* chromium(II) sulfide (P4_2/mmc): r2SCAN+rVV10 formation energy per atom -0.77 eV per atom; vs experiment: CrS (monoclinic, C2/c): formation enthalpy = -0.8066 eV/atom (298 K)
* dithorium oxide phosphate (Cmce): r2SCAN+rVV10 total magnetic moment per atom 0.00 μB per atom
* KLaP2S6 (P2_1): HSE06 hybrid DFT calculated direct gap Eg^dir 3.74 eV
* H2IClO5 (Cm): r2SCAN+D4 total magnetic moment per atom 0.00 μB per atom
* SBr3Cl (I-43m): r2SCAN+rVV10 total magnetic moment per atom 0.00 μB per atom
* YHBr (R-3m): rev-vdW-DF2 total magnetic moment per atom 0.00 μB per atom
* yttrium oxyhydroxide (Pmn2_1): r2SCAN+rVV10 calculated energy gap 5.41 eV
* sodium copper palladium bromide NaCuPdBr6 (R3): r2SCAN+rVV10 formation energy per atom -0.65 eV per atom
* calcium lanthanum hydride CaLaH5 (P4/mmm): r2SCANh calculated direct gap Eg^dir 2.87 eV, mass density 3.73 g/cm3, decomposition energy ΔEd (compound minus competing phases) 6 meV/atom
* Sr5In3 intermetallic (I4/mcm): DFT (PBE) formation energy per atom -0.35 eV per atom
* CaLa2TiO6 (P21/c): r2SCANh volume 13.5 Å3/atom
* magnesium niobium oxide Mg3Nb4O13 (P-1), spin-restricted: r2SCAN meta-GGA calculated direct gap Eg^dir 3.78 eV
* RbAlO2 (P41212): DFT (PBE) total magnetic moment per atom 0.00 μB per atom
* SrSe11O23 (Pc): HSE06 hybrid DFT calculated energy gap 4.68 eV
* manganese oxide Mn10O9 (P-4): r2SCAN meta-GGA volume 12.8 Å3/atom
* potassium manganese phosphide KMn2P2 (P-3m1): r2SCAN meta-GGA total magnetic moment per atom 0.00 μB per atom